First-principles data

DFT-r2SCAN run on CaTa3O6 in Immm finished: ρλ figure of merit = 36.8 10⁻¹⁶ Ω m², ρλ along the best axis = 21.0 10⁻¹⁶ Ω m², resistivity–mean free path product along the least favorable axis = 106.7 10⁻¹⁶ Ω m², spin polarization of the current (negative for minority spin) = 0.00 %
DFT-r2SCAN run on tetragonal Ni4Co3Fe in No. 139 finished: ρλ figure of merit = 8.7 10⁻¹⁶ Ω m², ρλ along the best axis = 8.5 10⁻¹⁶ Ω m², resistivity–mean free path product along the least favorable axis = 8.8 10⁻¹⁶ Ω m², spin polarization of the current (negative for minority spin) = 65 %